{"formula": "C₃₀H₃₆Br₂N₂O₄", "sg": "P1̄, no. 2", "xc": "rVV10", "remark": "doubtful: the cell isn't fully relaxed", "lowest optical phonon at the zone centre (negative if imaginary) [cm⁻¹]": 30.28}
{"formula": "CoPt₄CrP", "sg": "P4/mmm, no. 123", "xc": "PET-OMat-S (machine-learned potential)", "lowest optical phonon at the zone centre (negative if imaginary) [cm⁻¹]": 67.57}
{"formula": "Al₂Ir₂Fe₂TiZr", "sg": "P4̄m2, no. 115", "xc": "PET-OMat-S (machine-learned potential)", "lowest optical phonon at the zone centre (negative if imaginary) [cm⁻¹]": 116.1}
{"formula": "CdZnCu₂Mg₄Ba₂", "sg": "P4mm, no. 99", "xc": "PET-OMat-S (machine-learned potential)", "lowest optical phonon at the zone centre (negative if imaginary) [cm⁻¹]": 27.85}
{"formula": "Cu₅Au₂Ni", "sg": "Pmmm, no. 47", "xc": "PET-OMat-S (machine-learned potential)", "lowest optical phonon at the zone centre (negative if imaginary) [cm⁻¹]": 67.30}
{"formula": "Sc6Zn5Si", "sg": "Cmmm", "xc": "PET-MAD-S 1.6 (machine-learned potential)", "lowest optical phonon at the zone centre (negative if imaginary) [cm⁻¹]": 63.99}
{"formula": "Ru₂La₂MgLiSi₄", "sg": "C222, no. 21", "xc": "PET-OMat-S (machine-learned potential)", "lowest optical phonon at the zone centre (negative if imaginary) [cm⁻¹]": 84.14}
{"formula": "Pd₆SbTe₂", "sg": "I4mm, no. 107", "xc": "DFT (PBEsol)", "lowest optical phonon at the zone centre (negative if imaginary) [cm⁻¹]": 49.22}
{"formula": "SnGa₂Ir₂", "sg": "P3̄m1, no. 164", "xc": "PET-OMat-S (machine-learned potential)", "lowest optical phonon at the zone centre (negative if imaginary) [cm⁻¹]": 79.79}
{"formula": "LiTaTe2", "sg": "P63/mmc", "xc": "PET-MAD-S 1.6 (machine-learned potential)", "lowest optical phonon at the zone centre (negative if imaginary) [cm⁻¹]": 31.46}
{"formula": "CuNiCo", "sg": "I4mm, no. 107", "xc": "MACE-MPA-0 (machine-learned potential)", "lowest optical phonon at the zone centre (negative if imaginary) [cm⁻¹]": 148.0}
{"formula": "PtRbCsC₂", "sg": "P3m1, no. 156", "xc": "DFT (PBEsol)", "lowest optical phonon at the zone centre (negative if imaginary) [cm⁻¹]": 31.30}
{"formula": "Cu₂Mn₂N", "sg": "P4/mmm, no. 123", "xc": "MACE-MPA-0 (machine-learned potential)", "lowest optical phonon at the zone centre (negative if imaginary) [cm⁻¹]": 72.84}
{"formula": "MgPd2Ag", "sg": "Fm-3m", "xc": "hybrid DFT (HSE06)", "lowest optical phonon at the zone centre (negative if imaginary) [cm⁻¹]": 125.4}
{"formula": "ZnRu₃Si₂", "sg": "P4/mmm, no. 123", "xc": "PET-OMat-S (machine-learned potential)", "lowest optical phonon at the zone centre (negative if imaginary) [cm⁻¹]": 45.27}
{"formula": "C₆H₉FO₄", "sg": "P2₁2₁2₁, no. 19", "case": "6 GPa", "xc": "r2SCAN+D3(BJ)", "lowest optical phonon at the zone centre (negative if imaginary) [cm⁻¹]": 55.43}